Relaxed structures from a DFT study of Si on Ga's site next to a vacancy of Ga in GaAs (F-43m)

They can include metastable forms and reference structures, such as a clean host or a free molecule. Learned potentials proposed many of the starting structures, and made any amorphous part.

A periodic cell (As128Ga126Si, charge -2), relaxed in DD-r2SCAN (8.6% exact exchange):
255
Lattice="-11.3151 11.3151 11.3151 11.3151 -11.3151 11.3151 11.3151 11.3151 -11.3151" pbc="T T T"
As 9.898 9.893 -7.078
As 7.062 12.727 -7.064
Ga 16.966 5.659 -5.659
Ga 8.476 8.477 -5.669
Ga 14.134 8.478 -5.665
Ga 11.309 11.307 -5.664
Ga 8.481 14.141 -5.653
As 9.9 7.058 -4.262
As 4.242 7.072 -4.244
As 7.072 9.902 -4.243
As 12.725 9.897 -4.247
As 7.064 15.557 -4.24
Ga 16.973 2.829 -2.826
Ga 8.483 5.65 -2.844
Ga 14.138 5.657 -2.836
Ga 5.659 8.484 -2.833
Ga 11.31 8.475 -2.843
Ga 2.797 11.308 -2.799
Ga 8.485 11.315 -2.827
Ga 5.644 14.146 -2.82
As 12.73 1.416 -1.414
As 4.245 4.24 -1.418
As 9.898 4.242 -1.419
As 15.562 4.252 -1.414
As 1.412 7.066 -1.414
As 7.074 7.069 -1.418
As 12.726 7.071 -1.416
As 4.248 9.902 -1.414
As 9.903 9.898 -1.418
As 7.071 12.732 -1.412
As 4.213 15.543 -1.41
Ga 5.658 0.001 -0.003
Ga 11.313 0.001 0.004
Ga 2.829 2.825 -0.002
Ga 8.483 2.831 0
Ga 14.145 2.833 0.001
Ga 19.798 2.825 0.003
Ga -0.003 5.655 0.006
Ga 5.656 5.659 -0.001
Ga 11.313 5.657 -0.003
Ga 2.831 8.483 -0.018
Ga 8.489 8.485 -0.002
Ga 5.659 11.317 0.006
Ga 2.789 14.142 0.033
Ga 5.638 16.964 -0.001
Ga 2.819 19.798 -0.01
Si -0.033 11.347 0.076
As 7.069 -1.414 1.417
As 12.729 -1.415 1.416
As 4.242 1.413 1.417
As 9.897 1.417 1.418
As 15.555 1.414 1.416
As 21.211 1.408 1.415
As 1.414 4.24 1.417
As 7.069 4.245 1.419
As 12.728 4.245 1.417
As 4.237 7.077 1.417
As 9.901 7.072 1.417
As 1.393 9.921 1.38
As 7.074 9.9 1.417
As 4.243 12.733 1.416
As 1.374 15.569 1.404
As 4.234 18.385 1.414
As 1.409 21.209 1.416
Ga -0.043 14.064 2.746
Ga 11.31 -2.821 2.837
Ga 2.825 -0.008 2.83
Ga 8.478 0.006 2.838
Ga 14.135 0.004 2.837
Ga 19.79 -0.011 2.83
Ga -0.004 2.821 2.83
Ga 5.656 2.826 2.839
Ga 11.308 2.836 2.838
Ga 16.967 2.83 2.833
Ga -2.833 5.658 2.835
Ga 2.831 5.652 2.835
Ga 8.488 5.658 2.839
Ga 14.146 5.664 2.829
Ga -0.024 8.496 2.835
Ga 5.662 8.483 2.835
Ga 11.322 8.489 2.83
Ga 2.818 11.338 2.835
Ga 8.493 11.318 2.83
Ga 5.656 14.147 2.835
Ga 2.804 16.959 2.812
Ga -0.025 19.775 2.804
As 7.072 -4.239 4.249
As 12.726 -4.239 4.245
As 4.245 -1.416 4.25
As 15.554 -1.412 4.245
As 1.413 1.413 4.244
As -1.416 4.242 4.246
As 15.553 4.242 4.249
As 1.416 7.083 4.234
As 12.73 7.069 4.25
As -1.425 9.913 4.24
As 4.231 9.898 4.234
As 9.901 9.901 4.244
As 1.401 12.74 4.24
As 7.072 12.73 4.246
As -1.425 15.538 4.181
As 4.235 15.561 4.24
As 1.405 18.382 4.235
As 9.897 -1.407 4.252
As 7.07 1.417 4.256
As 12.721 1.417 4.252
As 4.246 4.245 4.252
As 9.897 4.244 4.256
As 7.069 7.068 4.252
Ga -2.825 14.139 5.614
Ga -0.022 16.939 5.614
Ga 11.314 -5.64 5.673
Ga 8.476 -2.812 5.672
Ga 14.139 -2.825 5.661
Ga 5.658 -0.001 5.681
Ga 11.288 0.026 5.681
Ga 16.954 0 5.673
Ga 2.835 2.819 5.666
Ga 8.476 2.838 5.691
Ga 14.126 2.838 5.672
Ga 5.677 5.637 5.687
Ga 0.004 5.659 5.658
Ga 11.315 5.656 5.681
Ga -2.826 8.49 5.654
Ga 2.835 8.479 5.669
Ga 8.495 8.479 5.666
Ga 0.003 11.311 5.654
Ga 5.655 11.31 5.659
Ga 2.824 14.14 5.654
As 7.072 -7.066 7.075
As 12.727 -7.073 7.072
As 4.242 -4.241 7.072
As 9.9 -4.218 7.095
As 7.092 -1.4 7.102
As 12.721 -1.407 7.072
As -1.414 1.414 7.072
As 4.249 1.423 7.083
As 9.889 1.425 7.104
As 15.532 1.414 7.095
As 1.422 4.248 7.073
As 7.074 4.24 7.113
As 12.714 4.222 7.102
As -1.415 7.072 7.073
As 4.248 7.066 7.078
As 9.891 7.065 7.083
As 15.555 7.072 7.072
As -4.244 9.907 7.063
As 1.415 9.899 7.076
As 7.066 9.893 7.073
As -1.417 12.731 7.061
As 4.242 12.729 7.073
As -4.239 15.553 7.052
As 1.407 15.558 7.063
Ga 11.314 -8.486 8.488
Ga 14.145 -5.66 8.482
Ga 8.483 -5.645 8.495
Ga 5.65 -2.81 8.486
Ga 11.322 -2.798 8.516
Ga 2.835 -0.004 8.48
Ga 0.008 2.828 8.487
Ga 2.855 5.637 8.509
Ga -2.83 5.656 8.489
Ga 14.124 5.664 8.486
Ga -5.658 8.491 8.479
Ga 0.005 8.48 8.493
Ga 5.677 8.459 8.509
Ga 11.318 8.479 8.48
Ga -2.825 11.316 8.478
Ga 2.834 11.309 8.493
Ga 8.487 11.306 8.487
Ga -5.651 14.146 8.471
Ga -0.002 14.139 8.478
Ga 8.392 0.117 8.568
Ga 5.722 2.748 8.559
Ga 11.197 2.922 8.568
Ga 8.566 5.592 8.559
As 9.897 -7.072 9.903
As 7.086 -4.214 9.905
As 4.244 -1.405 9.907
As 9.929 -1.342 9.946
As 1.424 1.418 9.901
As 12.657 1.385 9.946
As -1.411 4.244 9.902
As 4.278 4.239 9.908
As 7.075 7.036 9.908
As -4.253 7.067 9.901
As 1.422 7.068 9.903
As 12.719 7.07 9.907
As -7.072 9.903 9.899
As -1.417 9.899 9.901
As 4.246 9.892 9.903
As 9.896 9.89 9.901
As -9.899 12.726 9.897
As -4.242 12.731 9.896
As 7.07 12.725 9.902
As 7.212 1.584 10.068
As 9.73 4.102 10.068
Ga 5.715 0.08 11.22
Ga 11.234 5.6 11.22
Ga 5.665 -5.639 11.314
Ga 2.832 -2.82 11.305
Ga 8.487 -2.79 11.348
Ga 0.009 0.003 11.31
Ga -2.826 2.831 11.318
Ga 2.862 2.831 11.314
Ga 0.009 5.657 11.321
Ga -2.834 8.484 11.316
Ga 2.84 8.474 11.328
Ga 8.483 8.452 11.314
Ga 5.657 11.305 11.321
Ga 11.311 11.305 11.31
Ga 5.736 5.578 11.397
As 9.829 1.485 12.528
As 7.228 4.086 12.58
As 7.069 -7.07 12.73
As 4.244 -4.235 12.73
As 9.896 -4.244 12.731
As 1.42 -1.41 12.731
As 7.06 -1.375 12.719
As -1.409 1.418 12.73
As 4.277 1.423 12.723
As -4.246 4.245 12.73
As 1.425 4.244 12.729
As 9.891 7.037 12.723
As -1.415 7.074 12.731
As 4.257 7.058 12.723
As 7.07 9.889 12.729
Ga 5.67 -2.805 14.127
Ga 2.854 0.024 14.119
Ga 8.565 0.042 14.061
Ga 0.01 2.84 14.145
Ga 5.724 2.921 14.065
Ga 8.393 5.59 14.065
Ga -2.831 5.662 14.148
Ga 2.841 5.662 14.148
Ga -5.665 8.483 14.144
Ga 5.652 8.473 14.148
As 4.248 -1.406 15.55
As 7.092 1.424 15.496
As 4.25 4.236 15.549
As 7.078 7.064 15.549
As 7.068 -4.236 15.555
As 1.421 1.417 15.552
As -1.413 4.252 15.566
Ga 5.69 0.021 16.929
Ga 5.655 -5.652 16.971
Ga 2.836 -2.82 16.965
Ga 0.008 0.005 16.966
Ga -2.827 2.833 16.977
Ga 2.837 2.839 16.961
Ga 5.654 5.66 16.956
As 1.417 -1.411 18.383
As -1.415 1.413 18.387
As 4.256 1.415 18.368
Ga 2.839 0.004 19.787

A periodic cell (As128Ga126Si, net moment 2 μB), relaxed in r2SCAN:
255
Lattice="-11.3357 11.3357 11.3357 11.3357 -11.3357 11.3357 11.3357 11.3357 -11.3357" pbc="T T T"
As 9.928 12.722 -9.929
Ga 11.313 8.519 -8.514
Ga 8.491 11.311 -8.491
As 7.078 7.076 -7.078
As 12.748 7.106 -7.103
As 9.913 9.916 -7.071
As 7.087 12.753 -7.087
Ga 11.331 5.677 -5.678
Ga 8.492 8.491 -5.658
Ga 5.667 11.331 -5.668
As 12.75 4.258 -4.259
As 4.252 12.754 -4.252
As 4.243 7.067 -4.243
As 9.908 7.074 -4.247
As 7.079 9.914 -4.246
As 12.75 9.917 -4.248
As 9.916 12.752 -4.246
Ga 16.998 2.839 -2.84
Ga 2.828 5.634 -2.828
Ga 8.482 5.646 -2.833
Ga 14.167 5.67 -2.837
Ga 5.66 8.489 -2.833
Ga 11.328 8.496 -2.831
Ga 2.835 11.334 -2.835
Ga 8.498 11.332 -2.831
Ga 5.667 14.173 -2.833
Ga 2.844 17.019 -2.844
As 12.749 1.419 -1.417
As 18.413 1.419 -1.418
As 4.216 4.19 -1.417
As 9.916 4.247 -1.417
As 15.584 4.251 -1.418
As 1.418 7.074 -1.418
As 7.068 7.064 -1.414
As 12.751 7.084 -1.417
As 4.25 9.914 -1.415
As 9.912 9.913 -1.415
As 1.418 12.753 -1.418
As 7.083 12.753 -1.416
As 4.249 15.593 -1.419
As 1.421 18.431 -1.421
Ga 11.333 -0.003 0.002
Ga 16.995 0.002 0
Si 0.014 0.08 -0.014
Ga 2.743 2.754 -0.037
Ga 8.494 2.827 -0.006
Ga 14.166 2.836 0
Ga 5.639 5.629 -0.012
Ga -0.005 5.666 0.004
Ga 11.333 5.667 0
Ga 2.831 8.494 -0.002
Ga 8.491 8.49 -0.001
Ga 0.001 11.334 -0.001
Ga 5.668 11.334 0.002
Ga 11.333 11.332 0.002
Ga 2.836 14.172 -0.004
Ga 0.006 17.009 -0.006
As 1.368 -1.362 1.367
As 12.75 -1.423 1.423
As 18.406 -1.42 1.423
As 4.248 1.423 1.394
As 9.918 1.42 1.418
As 15.581 1.416 1.419
As 1.42 4.245 1.407
As 7.082 4.246 1.415
As 18.429 4.239 1.419
As 12.751 4.255 1.421
As -1.418 7.087 1.417
As 4.251 7.074 1.412
As 9.917 7.084 1.418
As 1.42 9.917 1.416
As 7.088 9.916 1.421
As -1.417 12.752 1.416
As 4.251 12.753 1.417
As 1.417 15.59 1.413
As -1.418 18.416 1.418
Ga 11.337 -2.846 2.844
Ga 16.994 -2.844 2.843
Ga 2.832 0.032 2.815
Ga 8.495 0.002 2.826
Ga 14.166 -0.004 2.837
Ga 0.021 2.839 2.831
Ga 5.662 2.829 2.825
Ga 11.334 2.84 2.839
Ga 17 2.833 2.834
Ga -2.833 5.67 2.833
Ga 2.833 5.662 2.831
Ga 8.499 5.668 2.834
Ga 14.172 5.674 2.839
Ga 0.001 8.503 2.834
Ga 5.668 8.496 2.832
Ga 11.338 8.504 2.837
Ga -2.838 11.336 2.838
Ga 2.837 11.334 2.835
Ga 8.51 11.338 2.841
Ga -0.001 14.17 2.832
Ga 5.666 14.174 2.832
Ga -2.84 16.998 2.84
Ga 2.829 17.024 2.815
As 7.08 -4.247 4.245
As 4.234 -1.412 4.233
As 9.914 -1.42 4.247
As 7.083 1.42 4.249
As -1.419 4.239 4.242
As 4.254 4.25 4.25
As -4.248 7.084 4.248
As 1.418 7.082 4.249
As -1.415 9.919 4.249
As 1.417 12.753 4.248
As 4.247 15.6 4.239
As 15.581 -1.422 4.257
As 1.418 1.419 4.258
As 12.751 1.417 4.253
As 9.921 4.263 4.26
As 15.588 4.252 4.251
As 7.09 7.088 4.256
As 12.758 7.098 4.257
As 4.257 9.917 4.255
As 9.935 9.924 4.263
As -4.255 12.748 4.255
As 7.087 12.755 4.252
As -1.419 15.585 4.252
Ga 5.667 -5.666 5.664
Ga 2.832 -2.828 5.664
Ga 8.503 -2.839 5.667
Ga 14.168 -2.847 5.676
Ga 0 0.002 5.676
Ga 5.661 0.001 5.658
Ga 11.333 -0.002 5.667
Ga -2.834 2.833 5.671
Ga 2.839 2.839 5.673
Ga 8.503 2.839 5.669
Ga 14.168 2.837 5.668
Ga -5.669 5.674 5.668
Ga 0.002 5.662 5.663
Ga 5.671 5.67 5.669
Ga 11.342 5.691 5.68
Ga -2.835 8.506 5.667
Ga 2.834 8.501 5.668
Ga 8.514 8.51 5.672
Ga -0.003 11.338 5.667
Ga 5.677 11.336 5.674
Ga -5.708 11.379 5.707
Ga -2.845 14.166 5.67
Ga 2.831 14.177 5.659
Ga -5.675 16.984 5.675
As 9.923 -4.261 7.085
As 4.249 -4.249 7.081
As 7.081 -1.419 7.078
As 12.751 -1.422 7.085
As 4.255 1.419 7.087
As 9.919 1.418 7.084
As -4.251 4.252 7.083
As 1.418 4.251 7.087
As 7.096 4.265 7.088
As 12.755 4.258 7.086
As -7.077 7.096 7.077
As -1.416 7.081 7.078
As 4.255 7.087 7.087
As 9.945 7.131 7.108
As -4.253 9.92 7.069
As 1.416 9.918 7.083
As 7.102 9.924 7.102
As -1.421 12.751 7.085
As 4.249 12.755 7.08
As -4.278 15.556 7.093
As -7.201 12.578 7.201
Ga 8.505 -5.674 8.502
Ga 5.667 -2.835 8.501
Ga 11.337 -2.841 8.504
Ga 2.835 0.002 8.505
Ga 8.5 -0.001 8.498
Ga -0.001 2.836 8.505
Ga 5.676 2.841 8.504
Ga 11.339 2.837 8.499
Ga -2.839 5.674 8.499
Ga 2.837 5.67 8.504
Ga 8.521 5.688 8.506
Ga -5.691 8.543 8.508
Ga -0.002 8.499 8.501
Ga 5.671 8.507 8.503
Ga 11.424 8.579 8.489
Ga -2.847 11.33 8.498
Ga 2.83 11.337 8.501
Ga 8.521 11.367 8.503
Ga -5.737 14.089 8.463
Ga -0.004 14.171 8.495
Ga 11.373 -8.582 8.592
As -7.148 10.015 9.796
As 9.929 -7.091 9.915
As 7.087 -4.254 9.917
As 4.252 -1.417 9.92
As 9.919 -1.419 9.915
As 1.417 1.419 9.922
As 7.087 1.417 9.918
As -1.421 4.255 9.92
As 4.259 4.258 9.921
As 9.922 4.255 9.918
As -4.258 7.098 9.913
As 1.417 7.084 9.92
As 7.103 7.106 9.923
As -1.418 9.919 9.916
As 4.247 9.917 9.921
As -9.853 12.525 9.853
As -4.26 12.751 9.912
As 9.969 9.974 9.967
Ga -8.489 8.579 11.247
Ga 8.504 -8.497 11.314
Ga 5.673 -5.674 11.334
Ga 2.835 -2.836 11.337
Ga 8.501 -2.832 11.334
Ga 5.668 0.002 11.339
Ga -2.84 2.84 11.337
Ga 2.84 2.835 11.34
Ga 8.503 2.835 11.337
Ga -5.68 5.691 11.329
Ga 0 5.667 11.338
Ga 5.678 5.677 11.34
Ga -2.837 8.504 11.333
Ga 2.831 8.496 11.343
Ga -5.705 11.319 11.286
Ga 8.514 8.519 11.358
As -7.108 7.131 12.726
As -4.264 9.924 12.736
As 4.257 -4.255 12.751
As 1.419 -1.417 12.753
As 7.087 -1.417 12.75
As -1.418 1.42 12.753
As 4.251 1.415 12.756
As 1.416 4.247 12.755
As 7.083 4.249 12.754
As -4.26 4.263 12.75
As -1.418 7.084 12.754
As 4.247 7.074 12.763
Ga 5.668 -2.83 14.171
Ga 2.837 -0.006 14.182
Ga 0.005 2.827 14.177
Ga 5.665 2.831 14.18
Ga 2.833 5.646 14.189
Ga -2.834 5.668 14.172
Ga -5.672 8.51 14.157
As 4.266 -1.415 15.588
As 1.423 1.416 15.595
As -1.415 4.246 15.589
As 4.242 4.22 15.613
As 1.414 7.064 15.603
Ga 2.827 -2.793 17.026
Ga 0.049 -0.016 17.041
Ga -2.826 2.829 17.009
Ga 0.012 5.629 17.032
Ga 2.872 2.753 17.073
As -1.394 1.423 18.423
As -4.25 4.25 18.417
As 1.54 -1.32 18.483
As 1.417 4.19 18.455

A periodic cell (As128Ga126Si, charge -1, net moment 1 μB), relaxed in r2SCAN:
255
Lattice="-11.3357 11.3357 11.3357 11.3357 -11.3357 11.3357 11.3357 11.3357 -11.3357" pbc="T T T"
Ga 11.34 8.502 -8.497
Ga 8.503 11.34 -8.5
As 12.754 7.082 -7.084
As 9.92 9.92 -7.084
As 7.082 12.756 -7.081
Ga 5.664 5.669 -5.661
Ga 8.502 8.496 -5.672
Ga 5.662 11.334 -5.661
As 7.083 9.912 -4.253
As 7.082 4.251 -4.246
As 4.248 7.085 -4.248
As 9.919 7.084 -4.249
As 4.239 12.742 -4.235
As 4.246 18.411 -4.247
Ga 5.661 2.839 -2.828
Ga 2.816 5.691 -2.815
Ga 8.5 5.669 -2.829
Ga 14.169 5.663 -2.84
Ga 5.658 8.505 -2.823
Ga 11.337 8.503 -2.832
Ga 2.804 11.322 -2.798
Ga 8.499 11.335 -2.838
Ga 5.663 14.163 -2.831
Ga 2.829 16.983 -2.825
As 1.418 1.421 -1.416
As 7.083 1.415 -1.417
As 18.418 1.421 -1.42
As 4.246 4.258 -1.416
As 9.921 4.251 -1.417
As 15.591 4.255 -1.418
As 1.414 7.119 -1.414
As 7.083 7.083 -1.415
As 12.761 7.09 -1.417
As 4.24 9.9 -1.404
As 9.917 9.918 -1.416
As 7.083 12.748 -1.416
As 4.238 15.565 -1.408
As 1.372 12.657 -1.338
Ga 0.002 0.004 0.003
Ga 17.003 0.004 -0.004
Ga 2.832 2.843 0.005
Ga 8.502 2.833 0.002
Ga 14.172 2.836 -0.004
Ga 0.005 5.698 -0.005
Ga 5.658 5.677 0.008
Ga 11.34 5.671 -0.001
Ga 8.495 8.502 0.004
Ga 5.648 11.334 -0.002
Ga 11.333 11.333 0.003
Ga 2.804 14.115 0.003
Ga 8.498 14.169 -0.004
Ga 0 16.974 0.033
Ga 5.661 16.992 0.001
Ga 2.827 19.824 0
Ga 2.765 8.566 0.077
As 1.294 10.102 1.245
As 1.419 -1.417 1.417
As 7.084 -1.418 1.418
As 12.755 -1.419 1.419
As 18.42 -1.414 1.418
As -1.415 1.423 1.419
As 4.251 1.418 1.417
As 9.92 1.414 1.418
As 15.588 1.42 1.417
As 1.416 4.262 1.415
As 7.084 4.251 1.417
As 12.755 4.251 1.417
As 4.24 7.096 1.412
As 9.918 7.082 1.418
As 7.077 9.917 1.418
As 12.753 9.914 1.42
As 4.241 12.733 1.435
As 9.915 12.749 1.418
As 1.414 15.561 1.432
As 7.084 15.584 1.42
As -1.416 18.421 1.42
As 4.248 18.415 1.419
Ga 0.076 8.593 2.737
Ga 5.667 -2.837 2.836
Ga 11.334 -2.833 2.841
Ga 17.004 -2.832 2.835
Ga 2.837 0 2.837
Ga 8.506 -0.005 2.84
Ga 14.172 0.002 2.837
Ga 0.009 2.844 2.835
Ga 5.67 2.833 2.837
Ga 11.34 2.83 2.837
Ga 17.005 2.842 2.836
Ga -2.812 5.698 2.81
Ga 2.835 5.682 2.835
Ga 8.502 5.663 2.837
Ga 14.173 5.669 2.836
Ga 5.656 8.497 2.838
Ga 11.334 8.493 2.841
Ga 2.777 11.246 2.775
Ga 8.494 11.327 2.836
Ga -0.09 14.127 2.767
Ga 5.659 14.157 2.826
Ga -2.812 16.992 2.84
Ga 2.828 16.991 2.831
As -1.416 4.263 4.242
As -4.244 7.091 4.242
As 1.408 7.114 4.222
As -1.406 9.949 4.187
As 4.248 9.923 4.249
As -4.235 12.744 4.242
As 1.397 12.745 4.194
As 4.248 15.58 4.248
As 12.753 -4.252 4.254
As 7.083 -4.247 4.257
As 4.253 -1.415 4.255
As 9.919 -1.419 4.261
As 15.584 -1.421 4.254
As 1.425 1.421 4.257
As 7.086 1.414 4.254
As 12.751 1.413 4.256
As 9.919 4.243 4.255
As 15.58 4.249 4.263
As 4.251 4.251 4.251
As 7.086 7.082 4.252
As 12.751 7.072 4.264
As 9.917 9.91 4.259
As 7.084 12.75 4.252
As -1.411 15.577 4.254
Ga 0.007 5.689 5.646
Ga -2.815 8.534 5.624
Ga -0.003 11.343 5.631
Ga 2.802 14.151 5.631
Ga 11.329 -5.664 5.674
Ga 2.836 -2.836 5.669
Ga 8.499 -2.833 5.689
Ga 14.159 -2.829 5.681
Ga 0.005 0.003 5.67
Ga 5.678 -0.005 5.679
Ga 11.346 -0.009 5.688
Ga -2.83 2.842 5.662
Ga 2.848 2.836 5.681
Ga 8.512 2.817 5.677
Ga 14.158 2.825 5.689
Ga 11.333 5.646 5.686
Ga -5.663 5.673 5.663
Ga 5.666 5.668 5.667
Ga 2.833 8.501 5.653
Ga 8.5 8.488 5.68
Ga -5.662 11.338 5.661
Ga 5.661 11.33 5.662
Ga 11.333 11.333 5.672
Ga -2.84 14.172 5.668
Ga 8.498 14.167 5.667
Ga -0.002 17 5.668
Ga 5.663 16.998 5.666
As 12.758 -7.078 7.086
As 4.252 -4.251 7.087
As 9.924 -4.248 7.092
As 1.422 -1.415 7.088
As 7.09 -1.4 7.109
As 12.74 -1.438 7.104
As -1.417 1.42 7.082
As 4.272 1.418 7.106
As 9.904 1.392 7.098
As 7.085 4.245 7.081
As 12.726 4.219 7.128
As -4.253 4.251 7.084
As 1.414 4.259 7.076
As -1.419 7.1 7.064
As 4.248 7.086 7.083
As 9.917 7.062 7.108
As -4.246 9.917 7.074
As 1.411 9.924 7.067
As 7.086 9.92 7.086
As 12.752 9.913 7.088
As -1.416 12.75 7.076
As -7.083 12.752 7.083
As 4.237 12.753 7.068
As 1.417 15.58 7.078
As 7.082 15.584 7.084
Ga 11.335 -8.493 8.503
Ga 8.498 -5.661 8.498
Ga 5.681 -2.839 8.503
Ga 2.843 -0.001 8.509
Ga 0 2.839 8.498
Ga 5.69 2.844 8.528
Ga 8.48 5.648 8.521
Ga -2.831 5.678 8.489
Ga 2.828 5.672 8.496
Ga -5.666 8.5 8.496
Ga 0 8.509 8.488
Ga 5.662 8.507 8.495
Ga 11.336 8.494 8.508
Ga -8.503 11.336 8.503
Ga -2.835 11.339 8.495
Ga 2.827 11.334 8.488
Ga 8.501 11.337 8.503
Ga -0.004 14.167 8.495
Ga 5.657 14.167 8.49
Ga 11.252 -2.782 8.568
Ga 8.596 -0.096 8.575
Ga 11.332 2.735 8.565
As 9.922 -7.075 9.919
As 7.106 -4.233 9.925
As 4.276 -1.402 9.923
As 1.415 1.416 9.918
As -1.419 4.256 9.913
As 4.241 4.25 9.918
As -4.255 7.08 9.916
As 1.413 7.089 9.915
As 7.081 7.094 9.919
As 12.736 7.061 9.924
As -7.089 9.911 9.917
As -1.419 9.918 9.915
As 4.247 9.923 9.916
As 9.921 9.92 9.921
As 1.416 12.752 9.915
As 7.149 1.447 9.961
As 9.869 4.194 9.974
As 10.106 -1.252 10.059
Ga 8.592 -2.757 11.248
Ga 8.504 -8.492 11.331
Ga 5.683 -5.655 11.328
Ga 2.849 -2.826 11.336
Ga 2.828 2.831 11.341
Ga -0.003 5.67 11.333
Ga 5.66 5.672 11.315
Ga -2.836 8.5 11.335
Ga 2.835 8.5 11.333
Ga 8.504 8.505 11.34
Ga -5.671 11.333 11.336
Ga 0.001 11.333 11.334
Ga 5.699 0.003 11.366
Si 8.521 2.802 11.413
As 10.003 1.358 12.536
As 9.933 -4.208 12.736
As 7.126 -1.42 12.74
As 7.099 4.232 12.72
As 7.09 -7.074 12.754
As 4.259 -4.248 12.754
As 4.246 1.413 12.755
As 1.412 4.251 12.753
As -1.418 7.086 12.754
As 4.255 7.079 12.754
Ga 8.549 0.082 14.081
Ga 5.691 -2.82 14.153
Ga 2.831 -0.005 14.177
Ga -0.006 2.831 14.171
Ga 5.673 2.809 14.176
Ga -2.837 5.669 14.173
Ga 2.829 5.667 14.171
As 4.257 -1.422 15.584
As 1.415 1.416 15.59
As -1.418 4.25 15.588
As 4.26 4.252 15.577
As 7.083 7.073 15.576
Ga 2.837 -2.838 17.004
Ga 2.836 2.837 17.004
As -1.416 1.419 18.423
